compound & symmetry & theory & resistivity at 300 K of a square wire 8 nm wide [μΩ cm] \\
\hline
ScTi₄N₅ & I4/m & DFT-PBEsol & 22.6 \\